Simulation summary

Q: What does transition-state theory on HSE06-D3(BJ)//r2SCAN+rVV10 give for the reaction O-Ta(NMe2)4* + NH2 → O-Ta(NMe2)3(NMeCH2)* + NH3 (hydrogen abstraction by a radical; following O-H* + Ta(NMe2)5 → O-Ta(NMe2)4* + HNMe2; the grafted Ta is bonded to one O of the surface) on α-cristobalite SiO2(101) with a single-silanol density of 4.9 nm⁻² (1.63 nm² supercell) (remark: not checked against measurements; depends by tenths of an eV on whether the radical is hydrogen-bonded; depends on whether the radical takes a hydrogen bond)?
A: The log10 of the rate of crossing the barrier in s⁻¹ (from the gas at 1 Torr, per free site, 100 °C) is 3.8, the log10 of the rate of crossing the barrier in s⁻¹ (from the gas at 1 Torr, per free site, 200 °C) is 3.8, the log10 of the rate of crossing the barrier in s⁻¹ (from the gas at 1 Torr, per free site, 300 °C) is 3.8 and the log10 of the rate of crossing the barrier in s⁻¹ (from the gas at 1 Torr, per free site, 400 °C) is 3.8.

Task: estimate the TASK on r2SCAN geometries result for Ca-substituted GaAs (F-43m, 1.56% Ca occupancy on the Ga site, 3.4×10²⁰ cm⁻³) (periodically repeated neutral dopants, lattice constants fixed at the undoped r2SCAN values, no SOC) (remark: not checked against measurements).
Answer: band velocity relative to the undoped band's (corrected for the array's band folding, at the Fermi surface) 0.73, spectral weight kept by the unfolded band (at the Fermi surface) 72 %, share of the band on Ca (at the Fermi surface) 3.1 % and share of the band on the replaced atom before doping (at the Fermi surface) 0.4 %

Task: estimate the r2SCAN+rVV10 result for one C atom on suspended graphene containing a double vacancy with its 4 rim C atoms replaced by N (remark: r2SCAN+rVV10 missed the one such barrier measured; only between two bound sites, not for getting free; leaving the opening costs more; changing places with one of the sheet's atoms may be far easier).
Answer: barrier to pass through the sheet from where it lands 0.08 eV

Q: What does PBEsol on HSE06 geometries give for Ca on Y's site next to Ge on Y's site in cubic Y2O3 in Ia-3 (charge +2, spin 1, on the Y site with 6 O at a mean 2.28 Å and the Y site with 6 O at a mean 2.28 Å, about C1 symmetry)?
A: The net spin on all the Ca atoms is 0.00 electrons, the net spin on all the Ge atoms is -0.01 electrons, the net spin on all the O atoms is 2.05 electrons and the net spin on all the Y atoms is -0.04 electrons.

Q: What does DD-RSH-CAM give for Gd at the Al position (Gd_Al) in zinc blende aluminum phosphide in F-43m, cubic (remark: not converged with the cell's size; a charge may not be stable; 4f levels left out)?
A: The transition level above valence band (+2/+1) is 0.24 eV and the transition level below conduction band (+2/+1) is 2.25 eV.

Q: What does r2SCAN with semicore states give for an O atom (bonded to 3 Ga and 1 Zn at 1.85 to 2.07 Å) in amorphous In-Ga-Zn oxide (In:Ga:Zn = 1:4:1) (defect-free, quenched sample 7) (remark: such values missed their lab check; a learned potential made the glass)?
A: The quadrupole coupling C_Q of ¹⁷O is -2.32 MHz.

Task: estimate the HSE06 on r2SCAN geometries result for an In atom (with a share of the trapped electrons; neighbours O at 2.11, 2.12 and 2.12 Å; nearest metal In at 2.80 Å; 1.77 Å from the defect) at an O vacancy with one H 3.6 Å away (charge -1; as H on metal; the missing O was bonded to 2 In and 2 Zn; the metals nearest to the vacant site are In at 1.8 Å, In at 2.1 Å, Zn at 2.3 Å, Zn at 2.4 Å and In at 3.5 Å) in amorphous indium gallium zinc oxide with an atomic ratio of In:Ga:Zn = 1:1:4 (remark: such values missed their lab check, which had only other elements; a learned potential made the glass; it may ionize in a larger cell; metals trap two of the electrons, and in HSE06 such forms are almost never as stable as charge +1; the sign means little, as η is near 1).
Answer: quadrupole coupling C_Q of ¹¹⁵In -203 MHz and field-gradient asymmetry η 0.93

Task: estimate the r²SCAN result for Pt on Si's site in 3C-SiC in F-43m (net spin 0 μB at charge +2 and 1 μB at charge +1) (remark: the same atoms are lower as another defect; such values missed their lab check).
Answer: relaxation energy (charge +2, from the geometry of charge +1) 0.25 eV, Huang Rhys factor (charge +2, from the geometry of charge +1) 3.8, effective phonon energy (charge +2, along the +2/+1 configuration coordinate) 54 meV, relaxation energy (charge +1, from the geometry of charge +2) 0.26 eV, Huang Rhys factor (charge +1, from the geometry of charge +2) 3.7 and effective phonon energy (charge +1, along the +2/+1 configuration coordinate) 57 meV